First-principles data

Compound	Space group	Case	Theory	Remark	Result
SbBrCl₃	P1	tellurium incorporated on the bromine sublattice (site 1 of 2), 1/6 substitution	r²SCANh	-	calculated gap between the highest occupied and lowest unoccupied levels 1.821 eV; cell spin magnetic moment 1 Bohr magnetons; largest atomic spin magnetic moment 0.581 Bohr magnetons
Ba₂V₃O₉	P2₁	-	HISS	-	calculated gap between the highest occupied and lowest unoccupied levels 4.136 eV; largest atomic spin magnetic moment 0.801 Bohr magnetons
stannite Cu2CdSiTe4	I-42m	As substituting for Cd, 1 in 4	r²SCAN0	-	calculated gap between the highest occupied and lowest unoccupied levels 0.000 eV
AgAlO₂	P6₃/mmc	indium incorporated on the silver sublattice, doped with 25% indium	PBEsol+D3(BJ)	-	calculated gap between the highest occupied and lowest unoccupied levels 0.077 eV
Cd₃Hg₃SeTe₅	Cm	-	DFT (r2SCAN)	-	calculated gap between the highest occupied and lowest unoccupied levels 0.033 eV
cation-ordered rocksalt Li₃NbO₄	-	nickel incorporated on the lithium sublattice, 1/12 substitution	DD-r²SCANH	-	calculated gap between the highest occupied and lowest unoccupied levels 2.534 eV; cell spin magnetic moment 1 Bohr magnetons; largest atomic spin magnetic moment 0.984 Bohr magnetons
8H-SiC	P63mc	Cl substituting for C (site 3 of 4), 3.12% Cl	MS1	-	calculated gap between the highest occupied and lowest unoccupied levels 0.000 eV
K2RuF2Cl4	C2/m	Ca substituting for K, 1 in 8	hybrid DFT (HSE06)	-	calculated gap between the highest occupied and lowest unoccupied levels 0.295 eV; cell spin magnetic moment 7 Bohr magnetons; largest atomic spin magnetic moment 1.359 Bohr magnetons
BaCuN	P-1	neutral O interstitial, 36-atom cell	vdW-DF2	-	calculated gap between the highest occupied and lowest unoccupied levels 0.000 eV
In₃Ga₅Se₄S₄	P1	arsenic incorporated on the sulfur sublattice (site 2 of 4), 1/8 substitution	DFT-LDA	-	calculated gap between the highest occupied and lowest unoccupied levels 0.000 eV
In₃Ga₄PAs₆	Cm	zinc incorporated on the gallium sublattice (site 3 of 4), 1/12 substitution	DFT (r2SCAN)	-	calculated gap between the highest occupied and lowest unoccupied levels 0.000 eV; calculated widest band gap in the vicinity of the Fermi level 0.204 eV
InGa₆As₄Sb₃	P1	neutral arsenic vacancy (site 4 of 4), 28-atom supercell	hybrid DFT (HSE06)	-	calculated gap between the highest occupied and lowest unoccupied levels 0.000 eV
Cd₃Zn₃S₄Te₂	P3m1	antimony incorporated on the tellurium sublattice (site 2 of 2), 1/8 substitution	DSH	-	calculated gap between the highest occupied and lowest unoccupied levels 0.000 eV
orthorhombic perovskite BaTiO₃	-	rubidium incorporated on the barium sublattice, 1/8 substitution	revPBE0	-	calculated gap between the highest occupied and lowest unoccupied levels 0.000 eV; largest atomic spin magnetic moment 0.144 Bohr magnetons
2H-WTe2	P63/mmc	As substituting for W, 1 in 8	rVV10	-	calculated gap between the highest occupied and lowest unoccupied levels 0.000 eV
Sn₃GeSi₆	R3m	indium incorporated on the tin sublattice (site 2 of 3), 1/12 substitution	hybrid DFT (HSE06)	-	calculated gap between the highest occupied and lowest unoccupied levels 0.000 eV
WZ InAs	-	silver incorporated on the indium sublattice, 1/18 substitution	DFT (PBEsol)	-	calculated gap between the highest occupied and lowest unoccupied levels 0.000 eV
BaV₃O₈	P2₁/m	manganese incorporated on the vanadium sublattice (site 1 of 3), 1/12 substitution	DFT (r2SCAN)	doubtful: the cell's symmetry or starting geometry may have kept it from a lower structure	calculated gap between the highest occupied and lowest unoccupied levels 0.118 eV
Sn4Si4CGe7	Cm	-	hybrid DFT (HSE06)	-	calculated gap between the highest occupied and lowest unoccupied levels 0.000 eV
monoclinic In₂Ge₂O₇	-	chromium incorporated on the germanium sublattice, 1/8 substitution	evGW@r²SCAN	-	calculated gap between the highest occupied and lowest unoccupied levels 2.710 eV
Y₃Sc₄N₇	Imm2	silicon incorporated on the nitrogen sublattice (site 3 of 7), 1/14 substitution	hybrid DFT (HSE06)	-	calculated gap between the highest occupied and lowest unoccupied levels 0.000 eV
Bi4As2S3	P-3m1	Te substituting for S (3-fold site), 1 in 12	DD-RSH-CAM+SOC	-	calculated gap between the highest occupied and lowest unoccupied levels 0.000 eV
LaAsS	Pnma	-	hybrid DFT (HSE06)	doubtful: the k-points may have missed a band edge, or a crossing of bands	calculated gap between the highest occupied and lowest unoccupied levels 0.081 eV
SnGeSSe₃	P2₁/m	chlorine incorporated on the sulfur sublattice, 1/4 substitution	PBEsol+D3	doubtful: it relaxed to a cell whose proportions differ from the given one's by over 8%	calculated gap between the highest occupied and lowest unoccupied levels 0.000 eV
TaNb₂P₃	Cm	-	DFT (PBEsol)	doubtful: it relaxed to a cell whose proportions differ from the given one's by over 8%	calculated gap between the highest occupied and lowest unoccupied levels 0.000 eV
Sr₂CuO₂Cl	R3̄m	fluorine incorporated on the oxygen sublattice, 1/8 substitution	HISS	-	calculated gap between the highest occupied and lowest unoccupied levels 1.742 eV; cell spin magnetic moment 1 Bohr magnetons; largest atomic spin magnetic moment 0.183 Bohr magnetons
Sc3Cu	Pnma	Li substituting for Cu, 1 in 8	DFT (PBEsol)	-	calculated gap between the highest occupied and lowest unoccupied levels 0.000 eV
Hg2ZnS2Se	Cm	Sb substituting for S (site 4 of 4), 1 in 12	DFT-LDA	-	calculated gap between the highest occupied and lowest unoccupied levels 0.000 eV
NaBiHf₂O₆	C2/m	nitrogen incorporated on the oxygen sublattice (2-fold site), 1/18 substitution	hybrid DFT (HSE06)	-	calculated gap between the highest occupied and lowest unoccupied levels 2.068 eV; cell spin magnetic moment 1 Bohr magnetons; largest atomic spin magnetic moment 0.709 Bohr magnetons
Ga₈P₆AsSb	Amm2	neutral phosphorus vacancy (site 3 of 3), 32-atom supercell	DFT (PBEsol)	-	calculated gap between the highest occupied and lowest unoccupied levels 0.000 eV
TiSnPt2S8	P3m1	neutral Pt vacancy (site 2 of 2), 36-atom cell	hybrid DFT (HSE06)	-	calculated gap between the highest occupied and lowest unoccupied levels 0.000 eV; cell spin magnetic moment 2 Bohr magnetons; largest atomic spin magnetic moment 0.406 Bohr magnetons
monoclinic WO₃	P2₁/c	cadmium incorporated on the tungsten sublattice (site 2 of 2), 1/8 substitution	DFT (PBEsol)	-	calculated gap between the highest occupied and lowest unoccupied levels 0.000 eV